compound, system, functional, remark, result
single gas-phase pair of neutral In and Sb atoms, "lowest electronic state found, head-on collision, vs. center-of-mass energy", scalar-relativistic CCSD(T), not checked against measurements, turning-point distance for a collision energy of 1 eV 2.133 angstrom; turning-point distance for a collision energy of 3 eV 1.987 angstrom; turning-point distance for a collision energy of 10 eV 1.761 angstrom; turning-point distance for a collision energy of 30 eV 1.513 angstrom; turning-point distance for a collision energy of 100 eV 1.235 angstrom
single gas-phase pair of neutral V and Au atoms, "lowest electronic state found, head-on collision, vs. center-of-mass energy", scalar-relativistic Hartree-Fock, not checked against measurements, turning-point distance for a collision energy of 1000 eV 0.645 angstrom; turning-point distance for a collision energy of 3000 eV 0.4617 angstrom
an isolated pair of neutral Cl and Ir atoms, "lowest electronic state found, head-on collision, by centre-of-mass energy", scalar-relativistic CCSD(T), "not checked against measurements; lacks spin-orbit coupling, which matters here", turning-point distance for a collision energy of 1 eV 1.680 angstrom; turning-point distance for a collision energy of 3 eV 1.618 angstrom; turning-point distance for a collision energy of 10 eV 1.482 angstrom; turning-point distance for a collision energy of 30 eV 1.296 angstrom; turning-point distance for a collision energy of 100 eV 1.056 angstrom
single gas-phase pair of neutral C and Mo atoms, "lowest electronic state found, head-on collision, vs. center-of-mass energy", scalar-relativistic r2SCAN, not checked against measurements, turning-point distance for a collision energy of 1 eV 1.297 angstrom; turning-point distance for a collision energy of 3 eV 1.253 angstrom; turning-point distance for a collision energy of 10 eV 1.153 angstrom; turning-point distance for a collision energy of 30 eV 1.007 angstrom; turning-point distance for a collision energy of 100 eV 0.808 angstrom; turning-point distance for a collision energy of 300 eV 0.606 angstrom
single gas-phase pair of neutral He and Sc atoms, "lowest electronic state found, head-on collision, vs. center-of-mass energy", scalar-relativistic LDA, not checked against measurements, turning-point distance for a collision energy of 1 eV 1.595 angstrom; turning-point distance for a collision energy of 3 eV 1.355 angstrom; turning-point distance for a collision energy of 10 eV 1.089 angstrom; turning-point distance for a collision energy of 30 eV 0.823 angstrom; turning-point distance for a collision energy of 100 eV 0.549 angstrom; turning-point distance for a collision energy of 300 eV 0.3657 angstrom
single gas-phase pair of neutral Be and Ir atoms, "lowest electronic state found, head-on collision, vs. center-of-mass energy", scalar-relativistic ωB97M-V, not checked against measurements, turning-point distance for a collision energy of 300 eV 0.584 angstrom; turning-point distance for a collision energy of 1000 eV 0.3913 angstrom; turning-point distance for a collision energy of 3000 eV 0.2506 angstrom
single gas-phase pair of neutral Mg and Pd atoms, "lowest electronic state found, head-on collision, vs. center-of-mass energy", scalar-relativistic MP2, "not checked against measurements; less sure, as one determinant describes the pair poorly", turning-point distance for a collision energy of 1000 eV 0.510 angstrom
an isolated pair of neutral P and Pd atoms, "lowest electronic state found, head-on collision, by centre-of-mass energy", scalar-relativistic LDA, not checked against measurements, turning-point distance for a collision energy of 1000 eV 0.540 angstrom; turning-point distance for a collision energy of 3000 eV 0.369 angstrom
single gas-phase pair of neutral Cs and Pt atoms, "lowest electronic state found, head-on collision, vs. center-of-mass energy", scalar-relativistic ωB97M-V, "not checked against measurements; lacks spin-orbit coupling, which matters here", turning-point distance for a collision energy of 1 eV 1.981 angstrom; turning-point distance for a collision energy of 3 eV 1.896 angstrom; turning-point distance for a collision energy of 10 eV 1.733 angstrom; turning-point distance for a collision energy of 30 eV 1.529 angstrom; turning-point distance for a collision energy of 100 eV 1.270 angstrom
single gas-phase pair of neutral Li and Ba atoms, "lowest electronic state found, head-on collision, vs. center-of-mass energy", scalar-relativistic CCSD(T), not checked against measurements, turning-point distance for a collision energy of 1 eV 2.461 angstrom; turning-point distance for a collision energy of 3 eV 1.945 angstrom; turning-point distance for a collision energy of 10 eV 1.481 angstrom; turning-point distance for a collision energy of 30 eV 1.143 angstrom; turning-point distance for a collision energy of 100 eV 0.801 angstrom; turning-point distance for a collision energy of 1000 eV 0.3457 angstrom
an isolated pair of neutral P and Sb atoms, "lowest electronic state found, head-on collision, by centre-of-mass energy", scalar-relativistic PBE0, not checked against measurements, turning-point distance for a collision energy of 1 eV 1.758 angstrom; turning-point distance for a collision energy of 3 eV 1.695 angstrom; turning-point distance for a collision energy of 10 eV 1.555 angstrom; turning-point distance for a collision energy of 30 eV 1.346 angstrom; turning-point distance for a collision energy of 100 eV 1.054 angstrom; turning-point distance for a collision energy of 300 eV 0.806 angstrom
single gas-phase pair of neutral Sc and Pb atoms, "lowest electronic state found, head-on collision, vs. center-of-mass energy", scalar-relativistic Hartree-Fock, not checked against measurements, turning-point distance for a collision energy of 300 eV 0.899 angstrom; turning-point distance for a collision energy of 1000 eV 0.651 angstrom; turning-point distance for a collision energy of 3000 eV 0.4595 angstrom
an isolated pair of neutral H and Cd atoms, "lowest electronic state found, head-on collision, by centre-of-mass energy", scalar-relativistic CCSD(T), not checked against measurements, turning-point distance for a collision energy of 1000 eV 0.197 angstrom; turning-point distance for a collision energy of 3000 eV 0.1056 angstrom
an isolated pair of neutral Ga and Mo atoms, "lowest electronic state found, head-on collision, by centre-of-mass energy", scalar-relativistic ωB97M-V, not checked against measurements, turning-point distance for a collision energy of 1 eV 2.010 angstrom; turning-point distance for a collision energy of 3 eV 1.842 angstrom; turning-point distance for a collision energy of 10 eV 1.604 angstrom; turning-point distance for a collision energy of 30 eV 1.362 angstrom; turning-point distance for a collision energy of 100 eV 1.081 angstrom; turning-point distance for a collision energy of 300 eV 0.836 angstrom
single gas-phase pair of neutral Br and Rb atoms, "lowest electronic state found, head-on collision, vs. center-of-mass energy", scalar-relativistic Hartree-Fock, not checked against measurements, turning-point distance for a collision energy of 1 eV 2.182 angstrom; turning-point distance for a collision energy of 3 eV 2.070 angstrom; turning-point distance for a collision energy of 10 eV 1.837 angstrom; turning-point distance for a collision energy of 30 eV 1.516 angstrom; turning-point distance for a collision energy of 100 eV 1.161 angstrom; turning-point distance for a collision energy of 300 eV 0.872 angstrom
single gas-phase pair of neutral Be and Nb atoms, "lowest electronic state found, head-on collision, vs. center-of-mass energy", scalar-relativistic CCSD(T), not checked against measurements, turning-point distance for a collision energy of 1000 eV 0.3513 angstrom; turning-point distance for a collision energy of 3000 eV 0.2084 angstrom
single gas-phase pair of neutral H and O atoms, "lowest electronic state found, head-on collision, vs. center-of-mass energy", scalar-relativistic ωB97M-V, not checked against measurements, turning-point distance for a collision energy of 1 eV 0.655 angstrom; turning-point distance for a collision energy of 3 eV 0.622 angstrom; turning-point distance for a collision energy of 10 eV 0.545 angstrom; turning-point distance for a collision energy of 30 eV 0.4367 angstrom; turning-point distance for a collision energy of 100 eV 0.2953 angstrom; turning-point distance for a collision energy of 300 eV 0.172 angstrom
an isolated pair of neutral O and Ru atoms, "lowest electronic state found, head-on collision, by centre-of-mass energy", scalar-relativistic LDA, not checked against measurements, turning-point distance for a collision energy of 1 eV 1.242 angstrom; turning-point distance for a collision energy of 3 eV 1.210 angstrom; turning-point distance for a collision energy of 10 eV 1.129 angstrom; turning-point distance for a collision energy of 30 eV 0.999 angstrom; turning-point distance for a collision energy of 100 eV 0.814 angstrom; turning-point distance for a collision energy of 300 eV 0.639 angstrom
single gas-phase pair of neutral Zr and Ag atoms, "lowest electronic state found, head-on collision, vs. center-of-mass energy", scalar-relativistic MP2, not checked against measurements, turning-point distance for a collision energy of 1 eV 2.024 angstrom; turning-point distance for a collision energy of 3 eV 1.891 angstrom; turning-point distance for a collision energy of 10 eV 1.666 angstrom; turning-point distance for a collision energy of 30 eV 1.425 angstrom; turning-point distance for a collision energy of 100 eV 1.152 angstrom; turning-point distance for a collision energy of 300 eV 0.919 angstrom
single gas-phase pair of neutral Zn and Sr atoms, "lowest electronic state found, head-on collision, vs. center-of-mass energy", scalar-relativistic Hartree-Fock, not checked against measurements, turning-point distance for a collision energy of 1 eV 2.866 angstrom; turning-point distance for a collision energy of 3 eV 2.283 angstrom; turning-point distance for a collision energy of 10 eV 1.774 angstrom; turning-point distance for a collision energy of 30 eV 1.389 angstrom; turning-point distance for a collision energy of 100 eV 1.063 angstrom; turning-point distance for a collision energy of 300 eV 0.818 angstrom
single gas-phase pair of neutral O and P atoms, "lowest electronic state found, head-on collision, vs. center-of-mass energy", scalar-relativistic ωB97M-V, not checked against measurements, turning-point distance for a collision energy of 1000 eV 0.3243 angstrom; turning-point distance for a collision energy of 3000 eV 0.194 angstrom
an isolated pair of neutral N and Mn atoms, "lowest electronic state found, head-on collision, by centre-of-mass energy", scalar-relativistic LDA, not checked against measurements, turning-point distance for a collision energy of 1000 eV 0.352 angstrom; turning-point distance for a collision energy of 3000 eV 0.2186 angstrom
single gas-phase pair of neutral Si and As atoms, "lowest electronic state found, head-on collision, vs. center-of-mass energy", scalar-relativistic LDA, not checked against measurements, turning-point distance for a collision energy of 1 eV 1.587 angstrom; turning-point distance for a collision energy of 3 eV 1.532 angstrom; turning-point distance for a collision energy of 10 eV 1.401 angstrom; turning-point distance for a collision energy of 30 eV 1.201 angstrom; turning-point distance for a collision energy of 100 eV 0.925 angstrom; turning-point distance for a collision energy of 300 eV 0.700 angstrom
single gas-phase pair of neutral Si and Mo atoms, "lowest electronic state found, head-on collision, vs. center-of-mass energy", scalar-relativistic CCSD(T), not checked against measurements, turning-point distance for a collision energy of 1 eV 1.760 angstrom; turning-point distance for a collision energy of 3 eV 1.670 angstrom; turning-point distance for a collision energy of 10 eV 1.493 angstrom; turning-point distance for a collision energy of 100 eV 1.011 angstrom; turning-point distance for a collision energy of 300 eV 0.760 angstrom; turning-point distance for a collision energy of 1000 eV 0.520 angstrom